Simulation summary

| compound | system | functional | remark | ⁶⁷Zn NQCC (C_Q) [MHz] | EFG tensor asymmetry |
|---|---|---|---|---|---|
| melt-quenched amorphous InGaZnO4 (quench rate 270 K/ps) | Zn atom (bonded to 4 O; 3.39 Å from the defect) at an O vacancy (charge +2; the missing O was bonded to 1 In, 1 Ga and 1 Zn; nearest metals Zn at 2.0 Å, In at 2.3 Å, Ga at 2.5 Å, Zn at 3.1 Å and In at 3.3 Å) | r2SCAN meta-GGA | such values missed their lab check; a learned potential made the glass; the sign means little, as η is near 1 | -33.8 | 0.98 |